Calculated properties

Crystal  Symmetry  Theory  C44 [GPa]  VRH Poisson's ratio  Longitudinal sound speed in the polycrystalline material [km/s]  Shear sound speed (polycrystalline) [km/s]  ΘD (elastic) [K]
TaP  P-6m2, #187  PET-OMAD-S (machine-learned potential)  191.1  0.261  5.532  3.146  418.0